Simulation summary

## monoclinic LiSbS (P21/m, No. 11), (010) surface plane, 15.2 Å slab
N12 results
electron work function: 3.90 eV

## tetragonal BaPtSnGe2 (I4mm, No. 107), Ag substitutional on Pt (AgPt), 1 out of 5
vdW-DF3-opt2 results
density of states N(E) averaged over approximately EF ± 0.4 eV: 0.369 states/eV per atom

## LaTiO3 (R-3c), N substituting for O, 1 in 18
r2SCAN+D3(BJ) results
density of states N(E) averaged over approximately EF ± 0.4 eV: 0.426 states/eV per atom

## Ir3CuZn4 (I4/mmm), Li substituting for Zn, 12.5% Li
DFT-PBEsol results
density of states N(E) averaged over approximately EF ± 0.4 eV: 0.503 states/eV per atom

## trigonal TiPdGe (P31m, No. 157), Nb substitutional on Pd (NbPd), 1 out of 9
hybrid DFT (HSE06) results
substitutional energy: 0.42 eV

## rhombohedral LaYSbTe (R3m, No. 160), Bi substitutional on Sb (BiSb), 1 out of 7
hybrid DFT (HSE06) results
density of states N(E) averaged over approximately EF ± 0.4 eV: 0.371 states/eV per atom

## Ti2Ta2Ge3Si5 (C2)
DFT (r2SCAN) results
a-axis length: 8.690 Å
length of lattice vector b: 8.434 Å
length of lattice vector c: 4.855 Å

## ZrNiSi (Imm2), (100) surface, 7.8 Å film
MS1 results
density of states N(E) averaged over approximately EF ± 0.2 eV: 0.733 states/eV per atom